Calculations on W (Im-3m) (in biaxial tension in (111), equal strains in the plane, free along its normal) with r²SCAN yield an initial biaxial modulus of 575 GPa.
Calculations on nickel silicide (NiSi) (No. 62) (MnP-type structure, axes b < a < c, in biaxial tension in (100), equal strains in the plane, free along its normal) with r²SCAN yield an initial biaxial modulus of 301 GPa.
Calculations on Al (No. 225) (in biaxial tension in (100), equal strains in the plane, free along its normal) with r²SCAN yield an initial biaxial modulus of 147 GPa.
Calculations on Rh (No. 225) (in biaxial tension in (110), equal strains in the plane, free along its normal) with r²SCAN yield an initial biaxial modulus of 583 GPa.
With r²SCAN, we obtain for tantalum nitride (TaN) (No. 187) (WC-type structure, in biaxial tension in (11-20), equal strains in the plane, free along its normal) an initial biaxial modulus of 822 GPa.
Calculations on SiC (No. 186) (4H polytype, in biaxial tension in (10-10), equal strains in the plane, free along its normal) with r²SCAN yield an initial biaxial modulus of 579 GPa.